Computed values

Within HSE06 on r²SCAN geometries, a Zn atom (neighbours O at 1.95, 1.97, 1.99 and 2.10 Å; nearest metal Zn at 3.11 Å; 4.13 Å from the defect) at interstitial H (charge 0; as H on metal; nearest metals Zn at 1.8 Å, Ga at 2.4 Å, Ga at 2.6 Å, Ga at 3.1 Å and Ga at 3.3 Å) in amorphous In-Ga-Zn oxide (In:Ga:Zn = 1:3:2) (remark: a learned potential made the glass; this form is never the stable one in HSE06) is found to have an integrated s spin density within the atom's PAW sphere of 0.000 electrons, a spin-up minus spin-down p occupancy of the atom's PAW sphere of 0.001 electrons and a l = 2 spin population in the atom's PAW augmentation sphere of 0.003 electrons.
Within DFT-r2SCAN, V_N near the interface of coherently strained Al₀.₂₅Ga₀.₇₅N on GaN(0001) (Al₀.₂₅Ga₀.₇₅N side of interface 1, which is the Ga-polar (0001) face of GaN, 1.0 Å in, 4 Ga nearest neighbours) (remark: one site in one model; one charge is only metastable; the same calculation in HSE06 missed its lab check) is found to have a (+3/+2) charge transition level above the VBM of GaN of -0.06 eV, a (+3/+1) charge transition level above the VBM of GaN of -0.08 eV, a (+2/+1) charge transition level above the VBM of GaN of -0.09 eV, a (+1/0) charge transition level above the VBM of GaN of 2.47 eV and a (0/-1) charge transition level above the VBM of GaN of 2.63 eV.
the elementary step cyclo[CCH(O)CHCHCHCH]* + O* -> cyclo[CCCH(O)CHCHCH]* + OH* on the Ru(10-11) surface was studied in r²SCAN+rVV10//rev-vdW-DF2 (remark: the same calculation in rev-vdW-DF2 missed its lab check), where its activation barrier from reactants adsorbed at infinite separation equals 1.63 eV.
Within CCSD(T)//ωB97X-D3(BJ), the gas-phase dissociative electron attachment e⁻ + Ni(MeCp) → Ni⁻ + MeCp (remark: not checked against measurements) is found to have a thermochemical threshold at 0 K of 1.99 eV.
heavily hydrogen-doped β-Ga₂O₃ (C2/m) with dopants occupying 5.56% of the oxygen sites (3.2×10²¹ atoms/cm³) (periodically repeated neutral dopants, site with 3 Ga neighbors (1 tetrahedrally coordinated), r2SCAN lattice constants of the pristine host, site symmetry m, no SOC) was studied in DFT-r2SCAN (remark: not checked against measurements; another form is close in energy, and other methods may prefer it; its carriers are neither clearly free nor bound), where its M_rms·V_cell for dopant scattering of electrons (q = 0.87 Å⁻¹, states 1.74 eV from Ec) equals 150 eV Å³.
one Mo atom on free-standing pristine monolayer h-BN, at 6% biaxial tension was studied in r²SCAN+rVV10 (remark: this method missed its lab check), where its maximum binding energy over all sites, relative to the free atom (positive = bound) equals 0.30 eV, its ETS − E_free atom for penetration through the sheet equals 3.15 eV, its adsorption energy at the most stable site relative to bulk Mo, negative if more stable than the bulk equals 5.70 eV and its relative energy of the pass-through transition state (zero: Mo atom in its bulk) equals 9.14 eV.
Within r²SCAN+rVV10, polar orthorhombic (Pca21) HfO2 with Ca on 6.25% of the cation sites and compensating vacancies on 3.12% of the O sites (stress-free, one quasi-random Hf30Ca2O62 cell, uniform polarization reversal with oxygen crossing the cation planes, through Pbcm) (remark: this method missed its lab check; real films switch at far lower fields) is found to have an intrinsic coercive field from the maximum slope of the switching path, forward of 19.2 MV/cm and an intrinsic Ec from the steepest slope of the path (backward) of 19.2 MV/cm.
Within ωB97M-V/SMD//B3LYP-D4, Si-Si cleavage by aqueous HF/HCl in silicon modeled as the SiH(SiH₃)₂-SiH₃ cluster (direct mechanism with no adduct intermediate, 3 additional explicit waters, preformed etchant complex at 1 mol/L) (remark: this method missed its lab check) is found to have an activation free energy at 25 °C (largest rise from the reactants or any earlier minimum) of 129.5 kJ/mol and a log₁₀(k_TST/s⁻¹) per bond (25 °C, [preassociated etchant] = 1 M) of -9.9.
the transition state of the gas-phase ligand exchange NbH3Cp2 + SiH3N(CH3)2 → NbH2(N(CH3)2)Cp2 + SiH4 (on the singlet surface) was studied in ωB97X-D3(BJ), where its interatomic distance R(Nb-H) of the cleaving bond equals 2.30 Å, its bond order (Mayer) of the Nb–H bond undergoing cleavage equals 0.25, its interatomic distance R(Si-N) of the cleaving bond equals 1.98 Å, its bond order (Mayer) of the Si–N bond undergoing cleavage equals 0.52, its Nb-N distance (forming bond) equals 2.43 Å and its BO_Mayer(Nb–N) of the forming bond equals 0.43.
Within r²SCAN+rVV10//rev-vdW-DF2, the WHCl₄ + H → WCl₄ + H₂ reaction with all species adsorbed on W(110) (remark: the same calculation in rev-vdW-DF2 missed its lab check; only an estimate, as no saddle converged) is found to have an activation barrier from reactants adsorbed at infinite separation of 1.36 eV.
gaseous AlBr2I (name: dibromoiodoaluminium) was studied in ωB97M-V//ωB97X-D3(BJ), where its vertical ionization potential equals 10.09 eV and its adiabatic ionization potential equals 9.80 eV.
Within HSE06 + one-dimensional multiphonon theory, a Ru_Zr center in monoclinic ZrO₂ in P2₁/c, monoclinic (net magnetization 1 μB (q = -3), 0 μB (q = -4), metastable geometry for q = -4) (remark: one charge is never the lowest (negative U); it has rearranged away from the named sites; the repulsion is overstated; such values missed their lab check badly, and real capture can be far faster) is found to have a direct non-radiative multiphonon capture cross-section for electrons at 300 K, defect initially in charge state -3 of 7.5e-22 cm², a direct non-radiative multiphonon capture cross-section for electrons at 150 K, defect initially in charge state -3 of 2.7e-24 cm², a direct non-radiative multiphonon capture cross-section for electrons at 450 K, defect initially in charge state -3 of 9.8e-21 cm², a Cn (300 K, direct multiphonon capture, defect charge q = -3 before capture) of 5e-15 cm³/s and an activation energy of the electron capture cross-section near 300 K, charge state -3 of 0.18 eV.
Within ωB97M-V/SMD//B3LYP-D4, the aqueous cleavage of the In-O bond of In(OH)2(H2O)-OGa(OH)2(H2O) (a cluster model of an oxide of In, Ga, Zn or Sn, such as IGZO or ITO) by F⁻ (3 further explicit waters, etchant at 1 mol/L, a path on which the metal first binds the new group) (remark: this method missed its lab check; includes the metal's uptake of water; the metal may hold too few waters; forms with a further bridge, which can be much lower, were left out) is found to have an electronic energy of the pre-reaction complex with respect to the separated reactants of -109.4 kJ/mol, an Eel(TS1, In-F formation) − Eel(separated reactants) of -81.4 kJ/mol, an electronic energy change from separated reactants to the intermediate in which the metal has gained a ligand other than water and the bond is still intact of -127.0 kJ/mol, an electronic energy of TS2 (In-O bond cleavage) relative to the separated reactants of -99.5 kJ/mol and an electronic energy of the product complex relative to the isolated reactants of -106.0 kJ/mol.
The solute Au on the (111) surface of Ni in Fm-3m, cubic (Au_Ni substitution in the A-step edge row, unreconstructed (557) vicinal with 12.0 Å wide terraces, 1 Au per 7.3 Å of step) was studied in r²SCAN+rVV10 on rescaled PBEsol geometries, where its local magnetic moment on Au equals 0.0 μB.
fluorite-type Ga₂Au (DFT-r2SCAN optimised crystal structure) was studied in DFT-HSE06, where its ⟨vF⟩ equals 14.1 ×10⁵ m/s.
wurtzite GaN with Sc on 16.7% of the cation sites ((0001) film at -2% biaxial strain, one quasi-random Ga40Sc8N48 cell, lowest unconstrained path found for polarization reversal in 48 formula units) was studied in DFT (LDA) (remark: not checked against measurements), where its ΔEsw (switching barrier) equals 114.7 meV per formula unit.
Within DFT-r2SCAN, an O atom (bonded to 4 Ga; 3.22 Å from the defect) at interstitial H (charge -1; as a hydroxyl; nearest metals Ga at 2.6 Å, Ga at 2.6 Å, Ga at 2.8 Å, Ga at 2.9 Å and Ga at 3.1 Å) in non-crystalline Ga₂O₃ (remark: such values missed their lab check; a learned potential made the glass; metals trap two of the electrons, and in HSE06 such forms are almost never as stable as charge +1; includes a lasting rearrangement of the glass) is found to have a ¹⁷O quadrupole coupling constant (C_Q) of -3.62 MHz and an EFG tensor asymmetry of 0.84.
A Pt_N center in TiN in Fm-3m, cubic was studied in DFT-r2SCAN (remark: not checked against measurements), where its solution energy of Pt relative to bulk Pt and N₂ equals 7.08 eV.
the gas-phase reaction Si(CH3)3(OCH3) + Si(O)(OSiH3)3 → Si(CH2)(CH3)2(OCH3) + Si(OH)(OSiH3)3 (second reactant: a molecular model of a non-bridging oxygen, which is an Si-O radical; surface modeled: silica) was studied in ωB97X-D3(BJ), where its ΔrS(298 K, 1 bar) equals 4.3 J/(mol K) and its ZPE correction to ΔH_rxn equals -4.7 kJ/mol.
An ordered monolayer of the phosphonic acid C11H25O4P (R-PO(OH)2 → RPO3H* + ½ H2, R = 11-hydroxyundecyl) on clean cobalt (0001) surface (molecular coverage 3.81 nm⁻², 1 per periodic cell) was studied in optB88-vdW on rev-vdW-DF2 geometries (remark: not checked against measurements; uncertain by about 0.2 μB), where its spin moment of the ferromagnetic slab after coating minus that before equals 0.1 μB per molecule.
Within DFT-r2SCAN, an O atom (bonded to 3 In; 2.65 Å from the defect) at an O vacancy (charge 0; the missing O was bonded to 3 In; nearest metals In at 1.9 Å, In at 2.4 Å, In at 3.1 Å, In at 3.7 Å and In at 3.8 Å) in amorphous In2O3 (remark: not checked against measurements; a learned potential made the glass; the structure isn't a minimum in HSE06; it may ionize in a larger cell; includes a lasting rearrangement of the glass; with the core hole its sign may differ) is found to have a ΔEB(O 1s, initial state) with respect to the pristine-film O average of -0.19 eV and an O 1s BE shift (initial state only, same atom, defective minus pristine) of 0.29 eV.
L1₂-ordered AgPt₃ was studied in DFT-r2SCAN (remark: not checked against measurements), where its areal ballistic conductance for transport normal to the (001) plane equals 1.07 ×10¹⁵ S/m², its areal ballistic conductance for transport normal to the (110) plane equals 1.07 ×10¹⁵ S/m², its areal ballistic conductance for transport normal to the (111) plane equals 1.04 ×10¹⁵ S/m² and its orientation-averaged ballistic conductance per unit area equals 1.07 ×10¹⁵ S/m².
A nearest-neighbor C_Al–C_Al pair in α-Al₂O₃ (charge +2, Ci symmetry, atom: one of the defect's two C, with 3 O as neighbours) was studied in DFT-r2SCAN, where its on-site force constant along the stiffest axis (all other atoms fixed) equals 74.2 eV/Å², its on-site force constant along the intermediate principal axis (all other atoms fixed) equals 60.7 eV/Å² and its smallest eigenvalue of the on-site force-constant matrix with all other atoms held fixed equals 23.7 eV/Å².
Within DFT-r2SCAN, a Mg_Si center in beta-Si₃N₄ (lowest-energy configuration for each charge state) (remark: not checked against measurements) is found to have a double acceptor level (-/2-) above Ev of 0.90 eV, a pressure dependence of the (-1/-2) level above EV, d(ET − EV)/dP of 2 meV/GPa and a pressure coefficient of EC − ε(-1/-2) of 13 meV/GPa.